First-principles data

[HSE] Pb3Cd3S2Se4 (space group P-3m1, trigonal): theoretical band gap Eg = 0.81 eV